DFT results

Crystal  System  Functional  Spin magnetic moment within the atom-centered spheres of the GaF at 11.8 fs into the trajectory [Bohr magnetons]  Spin magnetic moment within the atom-centered spheres of the GaF at 22.3 fs into the trajectory [Bohr magnetons]  Spin magnetic moment within the atom-centered spheres of the GaF at 35.8 fs into the trajectory [Bohr magnetons]  Spin magnetic moment within the atom-centered spheres of the GaF at 53.8 fs into the trajectory [Bohr magnetons]  Spin magnetic moment within the atom-centered spheres of the GaF at 77.8 fs into the trajectory [Bohr magnetons]  Spin magnetic moment within the atom-centered spheres of the GaF at 115.3 fs into the trajectory [Bohr magnetons]
GaN(10-10), with one F on each top Ga and one H on each top N  recoil ejection of GaF from the surface, kick along the outward normal to the group GaF as a whole, which has 3 Ga-N bonds to the surface and whose Ga lies 1.60 Å below the highest atom, 0.99 nm² cell at 0 K, one trajectory after a recoil of 11.17 eV  r2SCAN molecular dynamics  0.00  0.00  0.00  0.00  0.20  0.23